At the TPSS level, an O atom occupying a N lattice site (O$_\text{N}$) in NbTaCN (Pmm2) (with 25% oxygen) shows an average DOS within approximately ±0.4 eV of the Fermi level of 0.447 states/eV per atom.

At the LDA level, SnHgN$_{2}$(11$\bar{2}$0) (P3m1) (d$_{slab}$ = 7.1 Å) shows a calculated E$_{g}$ (direct) of 0.250 eV.